According to DFT-r2SCAN, α-CuGaO2 (11-20) (outermost layer CuGaO2, subsurface CuGaO2, from the bulk band edges) has an electron affinity of 3.46 eV. According to DFT-r2SCAN, NaLa2IrO6 (010) (space group P2_1/c, no. 14) (outermost layer O, subsurface O and La, from the bulk band edges) has an electron affinity of 4.10 eV.